Computed values

compound, symmetry, theory, result
KInGa2I4, P2/m, r2SCAN+rVV10, conduction-band effective mass 0.30 m_e
ordered Mg0.2Zn0.8Pt3, "P4/mmm, no. 123", r²SCAN, maximum ρλ over the transport axes 9.26 ×10⁻¹⁶ Ω m²
SrLaAgSi3, Fmmm, r²SCAN, real dielectric function ε1(633 nm) 12; imaginary permittivity ε″ at 633 nm 15
Sb3O4F, P2/c, r²SCAN, effective mass of holes at 12° to the c-axis 1.4 m_e; effective mass of holes in the b direction 5.8 m_e; hole effective mass mh* at 12° from the (100) normal 7.3 m_e
Ag3F12Na4Rb, "Im-3, no. 204", r²SCAN, Ag-4d N(EF) per eV per Ag atom 2.26; F-2p N(EF) per eV per F atom 0.68
Sc4SbSe2S, P2/m, r²SCAN, number of electrons in occupied 4p states per Se atom 4.8; occupied Se 4p band centre relative to EF -4.94 eV; number of electrons in occupied 3p states per S atom 4.8; occupied S 3p band centre relative to EF -5.57 eV
Li2Tl2US4, C2/m, r²SCAN, electron effective mass along b 1.6 m_e; electron effective mass at 22° from [101] 2.2 m_e; electron effective mass at 16° from [10−1] 13 m_e
SSeZr, "Pmn21, no. 31", r2SCAN + spin-orbit coupling, valence-band spin splitting 0.00 meV; coefficient α of the SOC-induced valence-band spin splitting 0.13 eV Å; conduction-band spin splitting 0.00 meV